Calculated properties

bare Mo(110), MoF6 adsorbed on a full inhibitor layer of acetylacetone (enol) (bound by Hacac → C5H7O2* + ½ H2; 3.3 per nm²), 1.54 nm² cell | transition-state theory on rev-vdW-DF2//r2SCAN+rVV10 (remark: not checked against measurements; each molecule is taken to wait as the bound ion; the adsorbed precursor is ionized, so this holds only at about one per cell; with estimated vibrations) | Arrhenius activation energy Ea,des for desorption of the intact molecule, T = 400 °C 1.24 eV | common logarithm of k_des in s⁻¹ for the molecularly adsorbed species leaving intact at 250 °C 3.4 | common logarithm of k_des in s⁻¹ for the molecularly adsorbed species leaving intact at 400 °C 6.1 | common logarithm of k_des in s⁻¹ for the molecularly adsorbed species leaving intact at 550 °C 7.7